rhombohedral Ca3TeO6 [R-3] / r2SCAN / high-frequency dielectric constant: 3.21 / ε_ion: 5.37 / refractive index: 1.79 / optical birefringence: 0.022 / sub-gap reflectivity R: 0.080 / optical polarizability: 14.2 Å³ per formula unit
monoclinic SrPt(PO4)2 [C2/m] / r2SCAN / high-frequency dielectric constant: 3.54 / ε_ion: 8.37 / refractive index: 1.88 / optical birefringence: 0.122 / sub-gap reflectivity R: 0.094 / optical polarizability: 16.7 Å³ per formula unit
triclinic BaCu2GeSeS3 [P1] / HSE06 / high-frequency dielectric constant: 5.56 / refractive index: 2.36 / optical birefringence: 0.168 / sub-gap reflectivity R: 0.163 / optical polarizability: 27.4 Å³ per formula unit
hexagonal Nd(OH)3 [P63/m] / HSE06 / high-frequency dielectric constant: 3.02 / refractive index: 1.74 / optical birefringence: 0.052 / sub-gap reflectivity R: 0.073 / optical polarizability: 6.45 Å³ per formula unit
IrSiSe [P21/c] / HSE06 / high-frequency dielectric constant: 13.4 / refractive index: 3.66 / optical birefringence: 0.239 / sub-gap reflectivity R: 0.326 / optical polarizability: 10.0 Å³ per formula unit
trigonal Ba3YFe2O9 [P3m1] / HSE06 / high-frequency dielectric constant: 5.63 / refractive index: 2.37 / optical birefringence: 0.173 / sub-gap reflectivity R: 0.166 / optical polarizability: 30.5 Å³ per formula unit
monoclinic Mg2CdSe3 [Cc] / r2SCAN and r2SCAN+rVV10 / high-frequency dielectric constant: 4.83 / ε_ion: 2.67 / refractive index: 2.20 / optical birefringence: 0.004 / sub-gap reflectivity R: 0.140 / optical polarizability: 21.5 Å³ per formula unit
orthorhombic Cs3AuGe4 [Pmmn] / r2SCAN / high-frequency dielectric constant: 7.79 / ε_ion: 3.74 / refractive index: 2.79 / optical birefringence: 1.228 / sub-gap reflectivity R: 0.223 / optical polarizability: 48.8 Å³ per formula unit
hexagonal Ca3SbBO3 [P63/mmc] / HSE06 / high-frequency dielectric constant: 4.86 / refractive index: 2.20 / optical birefringence: 0.131 / sub-gap reflectivity R: 0.141 / optical polarizability: 19.6 Å³ per formula unit
orthorhombic ZnTiN2 [Pna21] / r2SCAN / high-frequency dielectric constant: 7.25 / ε_ion: 7.49 / refractive index: 2.69 / optical birefringence: 0.092 / sub-gap reflectivity R: 0.210 / optical polarizability: 7.72 Å³ per formula unit
monoclinic BaZnIrO5 [C2/c] / r2SCAN and HSE06 / high-frequency dielectric constant: 6.84 / ε_ion: 15.7 / refractive index: 2.61 / optical birefringence: 0.347 / sub-gap reflectivity R: 0.200 / optical polarizability: 17.6 Å³ per formula unit
trigonal Tl2SnAs2S6 [P-3] / HSE06 / high-frequency dielectric constant: 7.24 / refractive index: 2.69 / optical birefringence: 0.223 / sub-gap reflectivity R: 0.210 / optical polarizability: 44.6 Å³ per formula unit
monoclinic Sr2DyRuO6 [P21/c] / r2SCAN and HSE06 / high-frequency dielectric constant: 4.82 / ε_ion: 17.1 / refractive index: 2.19 / optical birefringence: 0.017 / sub-gap reflectivity R: 0.140 / optical polarizability: 18.3 Å³ per formula unit
ZnIn2TeSe3 [P1] / r2SCAN and r2SCAN+rVV10 / high-frequency dielectric constant: 7.39 / ε_ion: 3.28 / refractive index: 2.72 / optical birefringence: 0.080 / sub-gap reflectivity R: 0.214 / optical polarizability: 32.4 Å³ per formula unit
monoclinic SrVSi2O6 [C2/c] / r2SCAN+U and HSE06 / high-frequency dielectric constant: 3.06 / ε_ion: 5.97 / refractive index: 1.75 / optical birefringence: 0.041 / sub-gap reflectivity R: 0.074 / optical polarizability: 11.5 Å³ per formula unit
monoclinic Ca2CoTeO6 [P21/c] / HSE06 / high-frequency dielectric constant: 3.73 / refractive index: 1.93 / optical birefringence: 0.013 / sub-gap reflectivity R: 0.101 / optical polarizability: 13.4 Å³ per formula unit
monoclinic Y2ScCrS6 [P21/c] / r2SCAN and PBEsol+U / high-frequency dielectric constant: 9.62 / ε_ion: 10.9 / refractive index: 3.10 / optical birefringence: 0.153 / sub-gap reflectivity R: 0.263 / optical polarizability: 35.7 Å³ per formula unit
tetragonal ThOSe [P4/nmm] / r2SCAN / high-frequency dielectric constant: 7.52 / ε_ion: 17.3 / refractive index: 2.74 / optical birefringence: 0.130 / sub-gap reflectivity R: 0.217 / optical polarizability: 9.43 Å³ per formula unit
AgCrHfS4 [Imma] / r2SCAN and HSE06 / high-frequency dielectric constant: 7.62 / ε_ion: 12.2 / refractive index: 2.76 / optical birefringence: 0.036 / sub-gap reflectivity R: 0.219 / optical polarizability: 23.4 Å³ per formula unit
orthorhombic BiZn2IrO8 [Cmmm] / HSE06 / high-frequency dielectric constant: 8.70 / refractive index: 2.95 / optical birefringence: 0.806 / sub-gap reflectivity R: 0.244 / optical polarizability: 23.8 Å³ per formula unit
monoclinic NbS4 [C2/c] / r2SCAN and r2SCAN+rVV10 / high-frequency dielectric constant: 7.03 / ε_ion: 0.43 / refractive index: 2.65 / optical birefringence: 1.034 / sub-gap reflectivity R: 0.205 / optical polarizability: 17.9 Å³ per formula unit
orthorhombic SrCaV2O6 [Pmc21] / HSE06 / high-frequency dielectric constant: 5.81 / refractive index: 2.41 / optical birefringence: 0.108 / sub-gap reflectivity R: 0.171 / optical polarizability: 16.4 Å³ per formula unit
orthorhombic LaCrGeO5 [Pbam] / r2SCAN+U and HSE06 / high-frequency dielectric constant: 4.10 / ε_ion: 8.16 / refractive index: 2.03 / optical birefringence: 0.078 / sub-gap reflectivity R: 0.115 / optical polarizability: 11.6 Å³ per formula unit
triclinic KSbSe2 [P-1] / r2SCAN and r2SCAN+rVV10 / high-frequency dielectric constant: 6.62 / ε_ion: 19.1 / refractive index: 2.57 / optical birefringence: 0.680 / sub-gap reflectivity R: 0.194 / optical polarizability: 18.8 Å³ per formula unit
monoclinic KBe2B3O7 [C2/c] / r2SCAN / high-frequency dielectric constant: 2.45 / ε_ion: 2.41 / refractive index: 1.56 / optical birefringence: 0.097 / sub-gap reflectivity R: 0.048 / optical polarizability: 10.8 Å³ per formula unit
HgC4N2H4Cl2 [C2/m] / HSE06 / high-frequency dielectric constant: 3.29 / refractive index: 1.81 / optical birefringence: 0.146 / sub-gap reflectivity R: 0.084 / optical polarizability: 17.3 Å³ per formula unit
BaMnFeF7 [C2/c] / r2SCAN+U and HSE06 / high-frequency dielectric constant: 2.50 / refractive index: 1.58 / optical birefringence: 0.025 / sub-gap reflectivity R: 0.051 / optical polarizability: 10.8 Å³ per formula unit / highest polar longitudinal optical phonon frequency: 562 1/cm
tetragonal Al2SnTe [I-42d] / HSE06 / high-frequency dielectric constant: 10.9 / refractive index: 3.30 / optical birefringence: 0.033 / sub-gap reflectivity R: 0.287 / optical polarizability: 22.0 Å³ per formula unit
monoclinic AgMgInSe3 [Cm] / HSE06 / high-frequency dielectric constant: 5.89 / refractive index: 2.43 / optical birefringence: 0.027 / sub-gap reflectivity R: 0.173 / optical polarizability: 24.0 Å³ per formula unit
monoclinic B4TeO8 [C2/c] / r2SCAN / high-frequency dielectric constant: 3.73 / ε_ion: 13.6 / refractive index: 1.93 / optical birefringence: 0.161 / sub-gap reflectivity R: 0.101 / optical polarizability: 12.8 Å³ per formula unit
triclinic Ba8Al10O5(BO3)12 [P-1] / r2SCAN / high-frequency dielectric constant: 2.77 / ε_ion: 5.32 / refractive index: 1.66 / optical birefringence: 0.056 / sub-gap reflectivity R: 0.062 / optical polarizability: 82.2 Å³ per formula unit
rhombohedral CaIn2As2O7 [R32] / r2SCAN (remark: has imaginary modes) / high-frequency dielectric constant: 3.26 / refractive index: 1.81 / optical birefringence: 0.108 / sub-gap reflectivity R: 0.082 / optical polarizability: 21.6 Å³ per formula unit / highest polar longitudinal optical phonon frequency: 887 1/cm